DFT results

Cr2SeTe (Amm2) by DFT-PBEsol -> magnetic moment 0.0 μB per atom
Zr3Si5C8 (P3m1), -1% uniaxial strain along [0001] by RPBE -> hole mass (harmonic mean over directions) 0.375 m_e
HfNbAlC (P-6m2) by DFT-PBE -> density of states within about 0.4 eV of the Fermi level 0.323 states/eV per atom
rhombohedral MoSn<sub>2</sub>S<sub>6</sub> (R-3, No. 148), -1.5% [0001] uniaxial strain by rev-vdW-DF2 -> energy relative to the unstrained cell 0.378 meV/atom, uniaxial stress, positive in tension -0.407 GPa
MoNbTi2O8 (C2/m), -2% biaxial strain in the (010) plane by DFT-PBEsol -> magnetic moment 0.2 μB per atom
rhombohedral Ti<sub>8</sub>C<sub>5</sub> (R-3m, No. 166), -3.6% equibiaxial strain in (0001) by RPBE -> density of states within about 0.4 eV of the Fermi level 0.514 states/eV per atom
monoclinic Hf<sub>2</sub>ZrTiO<sub>8</sub> (Pm, No. 6), +3% equibiaxial strain in (010) by SevenNet-0+D3(BJ) (machine-learned potential) -> volume 12 Å³ per atom
rock salt LiBr (Fm-3m, No. 225), at a pressure of 1.5 GPa by hybrid DFT (HSE06) -> calculated smallest direct gap 6.451 eV; vs expt.: LiBr (rock salt, Fm-3m) at ambient pressure: band gap 7.6 eV (mostly low-temperature values)